Calculations on Pbam Pb3O4(110) on Fd-3m Si(111) with r²SCAN+rVV10 yield a minimum atom–atom distance between film and substrate of 1.62 angstrom.